Calculated properties

Within PBEsol, In randomly substituted for Ir in iridium (Fm-3m, no. 225) (2.9 per 100 lattice sites) is found to have a density ρ of 22.2 g cm⁻³ and a ΔV/V_0 vs. the defect-free crystal with equal site count (uncertainty ≥ 0.5 percentage points) of 1.0 %.